Calculated properties

Crystal	Case	Theory	Remark	Passivation reaction energy (negative if exothermic) exchanging atoms with N2 molecules and Ge (Fermi level at mid-gap of Si0.75Ge0.25) [eV]
Ge dangling bond (backed by two Si and one Ge) with N in place of the Ge near the interface of SiO2 on relaxed Si0.75Ge0.25(001)	in the Si0.75Ge0.25, 0.9 Å away from interface 1	r2SCAN	one site in one model; not checked against measurements	-0.61